crystal, space group, case, theory, result
hexagonal Zr3Ti3SiAs2, "P-62m, No. 189", "(10-10) surface, t_film = 17.9 Å", PBEsol, density of states within about 0.2 eV of the Fermi level 0.703 states/eV per atom
AlB2-type tungsten diboride, "P6/mmm, No. 191", -, HSE06, density of states within about 0.4 eV of the Fermi level 0.390 states/eV per atom